DFT results

According to r2SCAN+rVV10, an individual Nb atom on the (100) surface of Rh (remark: the adatom is metastable, as it's lower once it enters or rearranges the surface; the program warned about an electronic state) has a ΔE for adatom–surface atom exchange of -0.395 eV.

At the r2SCAN+rVV10 level, a single Ir adatom on Al(111) under 3% of biaxial compression shows a ΔE for adatom–surface atom exchange of -2.057 eV.

According to r2SCAN+rVV10, a single Ti adatom on Cu(110) under 3% of biaxial tension (remark: the adatom is metastable, as it's lower once it enters or rearranges the surface) has a ΔE for adatom–surface atom exchange of -0.318 eV.